Formula & System & Functional & Remark & Activation energy relative to the separately adsorbed reactants [eV] \\
\hline
elementary step CH₂C(O)CC(C)O* + O* → CHC(O)CC(C)O* + OH* on Mo(321) & - & RPBE//rev-vdW-DF2 & - & 1.17 \\
reaction Ru(EtCp)(dmpd)* + H* → Ru(EtCp)* + Hdmpd* on Ru(10-11) & Hdmpd: 2,4-dimethyl-1,3-pentadiene, dmpd: 2,4-dimethylpentadienyl & optB88-vdW//rev-vdW-DF2 & the same calculation in rev-vdW-DF2 missed its lab check; the path may rise further; only an estimate, as no saddle converged & 0.89 \\